First-principles data

Q: What does ωB97X-D3(BJ) give for the gas-phase reaction HfCp2Cl2 + SiH(OSiH3)3 → Hf(Si(OSiH3)3)CpCl2 + CpH (second reactant: a molecular model of a hydride; surface modeled: silica)?
A: The distance between the Hf and C atoms of the reacting bond in the first reactant is 2.48 Å, the MBO of the reacting Hf–C bond in reactant 1 is 1.80, the Hirshfeld partial charge on the Hf atom of the first reactant is 0.51 e, the H–Si interatomic distance for the bond undergoing reaction in the second reactant is 1.47 Å and the Mayer bond index for the H-Si bond that reacts in the second reactant is 0.97.

Q: What does ωB97X-D3(BJ) give for the transition state of the gas-phase reaction Hf(MeCp)2(CH3)2 + cyclo[OSiH2OSiH2OSiH2] → Hf(OSiH2OSiH2OSiH2CH3)(MeCp)2(CH3) (singlet path; second reactant: a molecular model of a siloxane ring of three Si; surface modeled: silica)?
A: The breaking Hf–C bond length is 2.51 Å, the Mayer bond order (MBO) of the Hf–C bond being broken is 0.64, the breaking Si–O bond length is 1.70 Å, the Mayer bond order (MBO) of the Si–O bond being broken is 0.82, the incipient Hf–O bond distance is 2.30 Å and the Mayer bond order of the forming Hf-O bond is 0.24.

Q: What does ωB97X-D3(BJ) give for gaseous HfMeCl2⁺ (singlet, cation of: dichloro(methyl)hafnium)?
A: The internuclear separation R(Hf–C) is 2.129 Å, the center–ligand internuclear distance R(Hf–Cl) is 2.258 Å, the smallest C–Hf–Cl bond angle is 104 degrees, the largest C–Hf–Cl bond angle is 105 degrees and the Cl-Hf-Cl bond angle is 111 degrees.

Task: estimate the ωB97X-D3(BJ) result for the transition state of the gas-phase reaction Hf(MeCp)2(CH3)2 + Si(NH2)4 → Hf(NHSi(NH2)3)(MeCp)2(CH3) + CH4 (singlet path; second reactant: a molecular model of an amino group; surface modeled: silicon nitride).
Answer: breaking Hf–C bond length 2.64 Å, Mayer bond order (MBO) of the Hf–C bond being broken 0.59, breaking H–N bond length 1.27 Å, Mayer bond order (MBO) of the H–N bond being broken 0.31, incipient Hf–N bond distance 2.30 Å and Mayer bond order of the forming Hf-N bond 0.59

Q: What does ωB97X-D3(BJ) give for the gas-phase reaction Hf(CH3)2Cp2 + HOSiH2OSiH2OH → Hf(OSiH2OSiH2OH)(CH3)Cp2 + CH4 (second reactant: a molecular model of a pair of neighbouring silanols; surface modeled: silica)?
A: The distance between the Hf and C atoms of the reacting bond in the first reactant is 2.25 Å, the MBO of the reacting Hf–C bond in reactant 1 is 1.07, the Hirshfeld partial charge on the Hf atom of the first reactant is 0.53 e, the H–O interatomic distance for the bond undergoing reaction in the second reactant is 0.97 Å and the Mayer bond index for the H-O bond that reacts in the second reactant is 0.93.

Task: estimate the PBE0-D3(BJ) result for gaseous Hf(CH2Ph)(NMe2)3.
Answer: R(Hf-C), central atom-ligand 2.268 Å, R(Hf-N), central atom-ligand 2.019 Å, IAO net atomic charge on the central hafnium atom 1.36 e and net atomic charge of the central hafnium atom by Bader partitioning 2.38 e

Task: estimate the ωB97X-D3(BJ) result for gaseous Hf(iPr)Cl3 (name: trichloro(isopropyl)hafnium).
Answer: center–ligand internuclear distance R(Hf–C) 2.169 Å, center–ligand internuclear distance R(Hf–Cl) 2.334 Å, carbon–hafnium–chlorine angle 105 degrees, minimum Cl-Hf-Cl angle 113 degrees and maximum Cl-Hf-Cl angle 114 degrees

Task: estimate the ωB97X-D3(BJ) result for gaseous HfPh(OMe)3⁻ (doublet, anion of: trimethoxo(phenyl)hafnium) (remark: the ion is at best metastable).
Answer: center–ligand internuclear distance R(Hf–C) 2.315 Å, shortest centre–ligand Hf–O bond distance 1.983 Å, maximum Hf–O distance (central atom to ligand) 1.992 Å, smallest C–Hf–O bond angle 90 degrees, largest C–Hf–O bond angle 120 degrees and minimum O-Hf-O angle 96 degrees

Q: What does ωB97X-D3(BJ) give for gaseous HfPh(OMe)3 (name: trimethoxo(phenyl)hafnium)?
A: The center–ligand internuclear distance R(Hf–C) is 2.240 Å, the center–ligand internuclear distance R(Hf–O) is 1.926 Å, the smallest C–Hf–O bond angle is 105 degrees, the largest C–Hf–O bond angle is 106 degrees, the minimum O-Hf-O angle is 112 degrees and the maximum O-Hf-O angle is 113 degrees.

Q: What does ωB97X-D3(BJ) give for the product complex of the gas-phase reaction Hf(N(CH3)2)3Cp + HOSiH2OSiH2OH → Hf(OSiH2OSiH2OH)(N(CH3)2)3 + CpH (singlet; second reactant: a molecular model of a pair of neighbouring silanols; surface modeled: silica)?
A: The Hf-C internuclear distance for the bond broken in going from reactants to products is 4.17 Å, the Mayer bond order of the Hf–C bond broken in the reaction is 0.02, the H-O internuclear distance for the bond broken in going from reactants to products is 2.37 Å, the Mayer bond order of the H–O bond broken in the reaction is 0.00, the distance between the Hf and O atoms that become bonded in the reaction is 2.02 Å and the bond order (Mayer) of the Hf–O bond formed on going from reactants to products is 0.81.

Q: What does ωB97X-D3(BJ) give for the gas-phase reaction Hf(MeCp)2(CH3)2 + cyclo[OSiH2OSiH2OSiH2] → Hf(OSiH2OSiH2OSiH2CH3)(MeCp)2(CH3) (second reactant: a molecular model of a siloxane ring of three Si; surface modeled: silica)?
A: The distance in the product between the formerly bonded Hf and C atoms is 5.37 Å, the MBO of the broken Hf–C bond in the product is 0.00, the distance between the newly bonded Hf and O atoms in the product is 1.98 Å, the Mayer bond order between the newly bonded Hf and O atoms in the product is 0.90, the distance between the newly bonded Si and C atoms in the product is 1.86 Å and the Mayer bond order between the newly bonded Si and C atoms in the product is 1.14.

Task: estimate the ωB97X-D3(BJ) result for gaseous HfEt (name: ethylhafnium).
Answer: center–ligand internuclear distance R(Hf–C) 2.167 Å